First-principles data

gaseous BiH2(nPr) was studied in PBE0-D3(BJ), where its electric dipole moment equals 0.91 D, its HOMO eigenvalue equals -6.94 eV, its computed ε_LUMO − ε_HOMO equals 6.41 eV, its zero-point vibrational energy (ZPVE) equals 277.8 kJ/mol, its S⦵(298 K) equals 354 J/(mol K) and its harmonic vibrational frequency of the most intense IR band equals 1812 1/cm.
Within harmonic transition-state theory on rev-vdW-DF2, *CF₂O → *CF₂ + *O over Ir(111) (remark: this method missed its lab check on barriers) is found to have a 200 °C forward rate constant, log10(k/s⁻¹) of 5.1, a 300 °C forward rate constant, log10(k/s⁻¹) of 6.5, a 400 °C forward rate constant, log10(k/s⁻¹) of 7.5, a log₁₀(k_−1/s⁻¹), reverse step, per site with θ = 1 for each reacting adsorbate, T = 300 °C of 6.2 and a log10 of the reaction probability per gas-surface collision at 300 °C of -7.0.
1,2,4-triazole adsorbed on dried amorphous SiO2, with strained, exposed Si and 1.4 free OH per nm² (intact molecule, surface coverage 0.69 nm^-2) was studied in r²SCAN+rVV10 (remark: this method missed its lab check; one small patch, and a learned potential made the glass; the surface is metastable, as it has a lower form), where its adsorption energy (negative if bound) equals -1.75 eV.
Within PBEsol on HSE06 geometries, Mg_{Ti} in rutile TiO₂ (charge -1, spin 1/2, about Cs symmetry, nucleus: O with 3 Ti at 1.94 to 1.98 Å, 2.69 Å from the atom with the most spin, mean of 2 alike) (remark: this charge is never the stable one) is found to have an a_iso(¹⁷O) of -2.63 MHz, an axial component of the ¹⁷O hyperfine tensor, (A∥ − A_iso)/2 of -6.17 MHz, a quadrupolar coupling constant χ of oxygen-17 of 1.08 MHz and an atomic spin population (Voronoi partitioning) of 0.038 electrons.
Within RPBE//rev-vdW-DF2, cleavage of chlorine from surface-bound RuCl(CO), with Ru(CO) and Cl both staying adsorbed, on RuAl(100) terminated by aluminum is found to have an E_TS − E_IS, with the adsorbed reactant as initial state of 0.27 eV.
Within scalar-relativistic r²SCAN, the Rh + Pb system (two neutral atoms in free space) (lowest electronic state found, unrestricted calculation) is found to have a N_α − N_β at R = 0.4 Å of 1, a N_α − N_β at R = 0.45 Å of 1, a N_α − N_β at R = 0.6 Å of 1, a N_α − N_β at R = 0.7 Å of 1, a N_α − N_β at R = 0.8 Å of 1 and a N_α − N_β at R = 0.9 Å of 1.
A Zn atom (bonded to 4 O; to 5 O without the defect; 2.66 Å from the defect) at an O vacancy (charge +2; the missing O was bonded to 2 In and 2 Zn; nearest metals Zn at 2.2 Å, Zn at 2.7 Å, In at 2.9 Å, Ga at 3.1 Å and Ga at 3.1 Å) in amorphous In-Ga-Zn oxide (In:Ga:Zn = 3:1:1) was studied in LAK on r²SCAN geometries (remark: such values missed their lab check; a learned potential made the glass), where its ⁶⁷Zn NMR quadrupolar coupling parameter C_Q equals 11.3 MHz.
Within DFT (PBEsol), α-PbO2-type TiO2 with 1 Y for Ti and 1 F for O in 16 formula units (lowest arrangement found, stress-free) (remark: the same calculation in r2SCAN+rVV10 missed its lab check; the rutile cell can't hold a distortion that may lower it; these methods wrongly put other TiO2 phases below rutile; the α-PbO2-type cell's phonons weren't tested) is found to have an E_rel (rutile reference) of -30.9 meV per formula unit.
The etch reaction MgCl2(s) + HI(g) → MgClI(g) + HCl(g) of MgCl₂ (bulk) in R-3m was studied in ωB97M-V//r²SCAN+rVV10 (remark: only r2SCAN+rVV10 has a lab check's verdict), where its overall ΔE per removed atom equals 2.64 eV.
the gas-phase reaction RuHF2 → RuF + HF was studied in transition-state theory on ωB97M(2)//PBE0-D3(BJ) (remark: not checked against measurements; the saddle lies below the separated products; spin-orbit coupling is treated only roughly), where its log10(k∞/s⁻¹) at 200 °C equals -4.6, its log10(k∞/s⁻¹) at 300 °C equals -1.0 and its log10(k∞/s⁻¹) at 400 °C equals 1.5.
Within CCSD(T)//ωB97X-D3(BJ), the gas-phase dissociation SiHBrI → SiHBr + I (remark: not checked against measurements) is found to have a BDE(0 K) of 1.80 eV.
Within r²SCAN+rVV10, the reaction HfCp(NMe2)3 → C11H22HfN3* + H* (by C-H scission; HfCp(NMe2)3 = (cyclopentadienyl)tris(dimethylamido)hafnium) at a full inhibitor layer of trimethoxy(phenyl)silane (bound by SiPh(OMe)3 → SiC9H13O3* + ½ H2; 1.3 per nm²) on clean W(110) (A = 1.48 nm² per cell) (remark: not checked against measurements) is found to have a ΔE_TS (vs. separated reactants) of -0.33 eV, an activation barrier relative to the adsorbed state of 0.85 eV and a ΔE‡ shift of the TS level by the inhibitor (inhibited − uninhibited, best site on each) of 2.88 eV.
Sc/1H-WS₂ free-standing monolayer with one S2 double vacancy, both S atoms of a column removed (one Sc atom) was studied in HSE06+rVV10 on r²SCAN+rVV10 geometries (remark: not checked against measurements), where its out-of-plane migration barrier through the layer from the landing site equals 4.90 eV.
the decomposition of chemisorbed or physisorbed Al(C₂H₅)₂F to surface-bound Al(C₂H₅)₂ and F on Al/Ir-terminated IrAl(110) was studied in harmonic transition-state theory on RPBE//rev-vdW-DF2, where its 200 °C forward rate constant, log10(k/s⁻¹) equals 5.7, its 300 °C forward rate constant, log10(k/s⁻¹) equals 7.2, its 400 °C forward rate constant, log10(k/s⁻¹) equals 8.3, its log₁₀(k_−1/s⁻¹), reverse step, per site with θ = 1 for each reacting adsorbate, T = 300 °C equals 13.1 and its log10 of the reaction probability per gas-surface collision at 300 °C equals -4.3.
Within DFT (r2SCAN), P_{Al} in alpha-Al₂O₃ (charge +2, atom: Al with 6 O at 1.81 to 2.03 Å, 2.7 Å from the defect) is found to have an Al Bader charge q (ground state) of 2.51 e and a shift in the QTAIM atomic charge of Al from its value in the defect-free crystal of 0.00 e.
*CH₃C(O)CHC(O)CH₂O → *CH₃C(O)CHC(O)CHO + *H over Cu(111) was studied in harmonic transition-state theory on optB88-vdW//rev-vdW-DF2 (remark: the same calculation in rev-vdW-DF2 missed its lab check on barriers), where its 200 °C forward rate constant, log10(k/s⁻¹) equals 5.0, its 300 °C forward rate constant, log10(k/s⁻¹) equals 6.5, its 400 °C forward rate constant, log10(k/s⁻¹) equals 7.5 and its log₁₀(k_−1/s⁻¹), reverse step, per site with θ = 1 for each reacting adsorbate, T = 300 °C equals 9.5.